DFT results

Formula	Symmetry	Functional	Frequency of the lowest Γ-point optical mode (negative values denote imaginary frequencies) [cm^-1]
Ru3PtNi2	P3m1, trigonal	DFT (PBEsol)	64.19